Calculated properties

According to MACE-MPA-0 (machine-learned potential), C5Si3 [Pm] has a formation energy of 0.17 eV per atom.
At the DFT-LDA level, NbCo3Si4 [R3] (remark: doubtful: it includes the strain energy of another functional's geometry) shows a formation energy of -0.47 eV per atom.
According to SevenNet-l3i5 (machine-learned potential), LaAuZn2Sn [I4mm] has a formation energy of -0.54 eV per atom.
At the r2SCAN meta-GGA level, K2CdTe2 [Ibam] shows a formation energy of -1.05 eV per atom.
According to PET-OMAD-S+D3(BJ) (machine-learned potential), BeZnGe2P2As2 [P1] has a formation energy of -0.15 eV per atom.
At the optB88-vdW level, LaYPdZn [Amm2] shows a formation energy of -0.60 eV per atom.
At the r2SCAN meta-GGA level, MgSbS2Br [C2/m] shows a formation energy of -1.07 eV per atom.
At the r2SCAN meta-GGA level, Cs2Li4BiSb [Pmm2] shows a formation energy of -0.67 eV per atom.
At the r2SCAN+SOC level, TlAlF4 [P4/mmm] shows a formation energy of -3.22 eV per atom.
According to PET-MAD-S 1.6 (machine-learned potential), HfZrTi2N2 [Pm] has a formation energy of -1.40 eV per atom.
At the SCAN+rVV10 level, MgSn4Se5 [R-3m] shows a formation energy of -0.55 eV per atom.
At the HSE06 hybrid DFT level, FrRbCuAgTe2 [C2/m] shows a formation energy of -0.73 eV per atom.
At the r2SCAN meta-GGA level, HfZr3Ta2N6 [C2] shows a formation energy of -1.62 eV per atom.
According to LAK, Pb2HfOS3 [Immm] has a formation energy of -1.56 eV per atom.
At the DFT (PBEsol) level, RhNi2Zn3 [P4/mmm] shows a formation energy of -0.31 eV per atom.
At the HSE06+D3(BJ) level, InGaS3 [Cmc21] shows a formation energy of -0.87 eV per atom.